First-principles data

With SG4, we obtain for Sr3Al2In4 (C2/m, No. 12) (remark: doubtful: it includes the strain energy of another functional's geometry) a formation energy of -0.35 eV/atom.
With DD-PBE0, we obtain for KHCl2 (P21/m) a calculated band gap of 8.93 eV.
With LDA, we obtain for PdS6Br2 (P-1) (+1% uniaxial strain along [001], other dimensions held) a mean electron effective mass of 1.12 m_e.
With MS-B86bl, we obtain for Ba2Ag4InSn3 (P-4m2, No. 115) a formation energy of -0.44 eV/atom.